First-principles data

Task: estimate the GW (G0W0@HSE06) result for Sr4GeTe5 [I4/mmm] (keeping the Sr4SnTe5 lattice).
Answer: theoretical direct band gap 1.673 eV

Task: estimate the DFT (PBEsol) result for yttrium orthoniobate (YNbO4) [I4_1/amd].
Answer: mh* (harmonic average over directions) 1.493 m_e, Voigt–Reuss–Hill shear modulus 42.60 GPa, VRH Young's modulus 115.7 GPa, energy per atom referenced to the I41/a structure 114.5 meV atom⁻¹ and VRH Poisson's ratio 0.358

Q: What does PET-MAD-S 1.6+D3(BJ) (machine-learned potential) give for Ga4TeS3 [P3m1] (-1.5% biaxial strain in the (0001) plane)?
A: The volume is 23 Å^3/atom.

Q: What does r2SCAN meta-GGA give for Pb2Fe2OS2F2 [I4/mmm] (-1% biaxial strain in the (001) plane)?
A: The εzz (z normal to the (001) plane) is 1.117 %.

Task: estimate the BEEF-vdW result for ordered ZnSnAs1.5Sb0.5 [C2].
Answer: volume 28 Å^3/atom

Q: What does GAM give for Ta3Tl [P4/mmm]?
A: The volume is 19 Å^3/atom.

Task: estimate the r2SCAN meta-GGA result for V2Hf2N3 [Imm2].
Answer: λ 0.898 and electronic mean free path at T = 300 K 1.585 nm

Q: What does DFT (PBEsol) give for elemental rhodium (Rh) [R-3m]?
A: The longitudinal sound velocity vl (polycrystalline) is 6.170 km/s, the S-wave velocity of the polycrystalline material is 3.318 km/s and the Debye temperature from elastic constants is 462.9 K.
In the lab, Rh (Fm-3m) shows a longitudinal speed of sound of 6190 m/s and a transverse speed of sound of 3470 m/s. In the lab, Rh (fcc, Fm-3m) shows a Debye temperature of 480 K.

Task: estimate the DFT (PBEsol) result for Hf2SnSiO8 [Cmm2].
Answer: volume 11 Å^3/atom

Q: What does r2SCAN meta-GGA give for wurtzite MgSe [P63mc] (+1.5% uniaxial strain along [1-100])?
A: The mean transverse strain ε_trans is -0.513 %.

Q: What does r²SCAN-L give for VFeCoSi [F-43m]?
A: The formation energy per atom is -0.4 eV atom⁻¹.

Task: estimate the r2SCAN meta-GGA result for rubidium cadmium trichloride (RbCdCl3) [P6_3/mmc] (+1.5% (10-10) biaxial strain) (remark: without LO-TO splitting).
Answer: highest phonon wavenumber at q = 0 (without LO–TO splitting) 258 1/cm